Calculated properties

1. Pt in Fm-3m, no. 225, unsupported (111) film with a thickness of 0.68 nm, made, 3 atomic planes, ordered array of 7.5 O adatoms per nm² on the upper surface, at 300 K, current flow in the [10-1] direction: GGA-PBEsol (remark: not checked against measurements) ballistic conductance per width (Fermi level shifted by -0.2 eV) 10.7 G₀/nm, ballistic conductance per width (Fermi level shifted by -0.1 eV) 8.59 G₀/nm, ballistic conductance per width (Fermi level shifted by +0.1 eV) 9.79 G₀/nm, ballistic conductance per width (Fermi level shifted by +0.2 eV) 9.50 G₀/nm
2. InGaZnO4 (R3m) with Ta on 4% of the Ga sites (4.9×10²⁰ cm⁻³), crystal with Ga and Zn in separate layers, periodic array of neutral dopants, at the undoped r2SCAN lattice, no spin-orbit coupling: TASK on r2SCAN geometries (remark: the same calculation in HSE06 missed its lab check) calculated change in the band gap on doping (between the host-like band edges) -0.036 eV